Calculated properties

BrCdI, two-dimensional (2D) nanosheet, -0.8% biaxial strain in its plane by GGA-PBE (remark: doubtful) → electron affinity χ 4.0 eV